Simulation summary

ordered In₀.₅Al₀.₅P in P3m1, No. 156, +1% (0001) biaxial strain by GGA-PBE (remark: doubtful) -> mean electronic dielectric constant ε∞ 9.364
NbMn in R-3m by DFT-LDA -> calculated band gap 0.00 eV